First-principles data

When B20 MnSi [P213] is calculated with DFT (PBE), the cell length a is 4.517 angstrom, the mass per unit volume is 5.984 g cm⁻³, the mean NN distance is 2.279 angstrom and the shortest interatomic distance is 2.279 angstrom. As measured, it has a = 4.56 Å (cubic) and a density of 5.9 g/cm³ (288 K).
When Si substituting for Ge (site 1 of 2) in R8 Ge [R-3] (1 in 32) is calculated with DFT (PBEsol), the cell length a is 9.838 angstrom, the lattice parameter c is 5.861 angstrom, the mean dopant–neighbour distance over the 4 closest atoms is 2.442 angstrom and the volume change per atom is -0.502 %.
We ran PBE+D3(BJ) on rhombohedral MoS₂ and found that its cell length a is 3.152 angstrom, its lattice parameter c is 17.96 angstrom, its mass per unit volume is 5.162 g cm⁻³, its mean NN distance is 2.399 angstrom and its mean bond length at the S site for 3-fold coordination is 2.399 angstrom. Experiment gives it a = 3.16, c = 18.45 Å (rhombohedral) and a density of 5.0098 g/cm³ (3R, single crystal).
We ran DFT (PBEsol) on B2Te5 [I4/m] and found that its cell length a is 7.647 angstrom and its lattice parameter c is 6.088 angstrom.